DFT results

tetragonal P42/nmc phase of ZrO2 with 1.56% of the O sublattice left vacant without charge compensation, epitaxially matched to polar-phase (111) at +2% in-plane biaxial strain, oriented to minimize its own energy, Zr32O63 cell / DFT-r2SCAN (remark: the same calculation in r2SCAN+rVV10 missed its lab check; the tetragonal cell has distorted in this method) / energy relative to the polar orthorhombic Pca2_1 film 18.0 meV per formula unit
rhenium (No. 194), vacancy-mediated migration of Bi, replacing rhenium, with a rhenium-site vacancy as its partner / DFT-r2SCAN (remark: not checked against measurements) / migration barrier in all three dimensions 2.07 eV / E_saddle,max (solute hops) − E_min (solute–vacancy pair) 0.78 eV / solute–vacancy binding enthalpy at 0 K (positive when the pair is bound) 0.84 eV
hydroxylated (101) surface of α-cristobalite SiO2 with 4.9 single silanol groups nm⁻², etch step (*O)2(*S)SiF + HF(g) + NH3(g) → (*O)(*S)SiF2 + *OH + NH3(g) (HF breaking the Si-O back bond, with NH3 as the proton's relay; S in place of one of the site's O neighbours), 1.63 nm² supercell / rev-vdW-DF2//r2SCAN+rVV10 (remark: r2SCAN+rVV10 missed its lab check on barriers; a higher saddle may lie on the way; the product is barely a minimum; the saddle covers only a later part of the step; the saddle covers only part of the step) / activation energy of the reverse reaction, measured from the adsorbed products 0.00 eV
monoclinic zirconium dioxide, C–Ge complex (CO–GeZr), charge -1, spin 1/2, on the O site with 4 Zr at a mean 2.21 Å, about C1 symmetry, nucleus: C with 1 Ge at 1.91 Å and 3 Zr at 2.32 to 2.50 Å, part of the defect and with the most spin / r2SCAN on HSE06 geometries (remark: this charge is never the stable one) / integrated spin magnetization in the atom's Voronoi volume 0.725 electrons
bare β-Ga2O3(010), surface O atom (bonded to 3 Ga, and to Al of the adsorbate; 0.1 Å above the adsorbate-free surface's top heavy atom) beside reacted AlMe2(OiPr) (split into C4H10AlO (on Ga and O) and CH3 (on Ga)), coverage 0.73 per nm² / r2SCAN ΔSCF on r2SCAN+rVV10 geometries (remark: its lab check passed, but had no case like this; the surface is metastable, as it has a lower form; other products may be lower) / O 1s BE (vs. E_vac of the adsorbate-free surface, one-point calibration to experiment) 536.41 eV / O 1s core-level shift with respect to the substrate line 0.06 eV / O 1s BE shift from the substrate line (initial-state part only) 0.13 eV / final-state relaxation term in BE(O 1s) − BE(substrate O 1s) -0.07 eV
hexagonal gallium(III) nitride, F–Mg complex (FN–MgGa), charge 0, spin 1/2, about C1 symmetry, nucleus: Mg with 1 F at 1.99 Å and 3 N at 2.01 to 2.02 Å, part of the defect, 3.32 Å from the atom with the most spin / PBEsol on HSE06 geometries (remark: this charge is never the stable one; the isotropic part lacks core polarization) / A_iso(²⁵Mg) -2.25 MHz / ²⁵Mg axial hyperfine parameter b (A∥ = a + 2b) -0.52 MHz
Ga dangling bond (backed by three N) after H addition, near the interface of Si3N4 on the polar faces of GaN, Si3N4/GaN interface 1, gallium-polar (0001) orientation of the GaN, 0.6 Å into the GaN / DFT-r2SCAN (remark: one site in one model; shallow levels aren't counted; a lower structure may be missing; a form with H as a separate proton is probably lower) / stable charge state q for EF anywhere in the GaN band gap 0.00 e
amorphous SiOₓ with x = 1.75 (modelled as Si40O70), reaction Si-O + HBr → Si-Br + H-O of one molecule with one Si-O bond, at one 1.65 Å bond picked for a low transition state, with the attacked Si bonded to 3 O and 1 Si, and the leaving O to 2 Si at an angle of 135° to the bond / PBE0-D3(BJ) on r2SCAN+rVV10 geometries (remark: the same calculation in r2SCAN+rVV10 missed its lab check on reaction energies; the glass is a bond-switching model) / reaction energy ΔE referenced to the isolated molecule and the bare glass, negative if favorable -0.23 eV
rutile SnO2 (P42/mnm), In on Sn's site, charge 0, spin 1/2, about Cs symmetry, nucleus: Sn with 6 O at 1.99 to 2.15 Å, 2.15 Å from the atom with the most spin / DD-PBE0 on HSE06 geometries / integrated spin magnetization in the atom's Voronoi volume -0.006 electrons
carbon (No. 227), Be–vacancy complex (BeC–VC), charge -1, spin 1/2, about Cs symmetry, nucleus: C with 3 C at 1.51 to 1.53 Å, 2.69 Å from the atom with the most spin, mean of 2 alike / DD-PBE0 on HSE06 geometries / isotropic ¹³C hyperfine coupling constant 80.3 MHz / b(¹³C) (where A∥ = a + 2b) 15.5 MHz / integrated spin magnetization in the atom's Voronoi volume 0.142 electrons
clean In0.5Ga0.5As(110) surface, Si atom (in Cl5Si2; bonded to 3 Cl and Si) of reacted Si2Cl6 (split into Cl5Si2 (on As) and Cl (on Ga)), adsorption density 0.69 nm⁻² / r2SCAN on r2SCAN+rVV10 geometries (remark: the alloy is an ordered stand-in; other products may be lower) / ground-state q_Bader(Si) 2.05 e / Bader charge of Si with the core hole (hole charge included) 1.36 e / extra electrons in the adsorbate's Bader volumes with the core hole relative to the ground state (overestimate of charge transfer) 0.41
wurtzite aluminum nitride, Be–C complex (BeAl–CN), charge +4, C1 symmetry, local vibrational mode: the 2nd highest of 3, shared by the defect's Be and C / DFT-r2SCAN / vibrational frequency in the harmonic approximation 1079 cm⁻¹ / harmonic vibrational frequency (72-site supercell, single k-point) 1061 cm⁻¹ / vibrational frequency in the harmonic approximation with the defect's C labelled as ¹³C rather than ¹²C 1058 cm⁻¹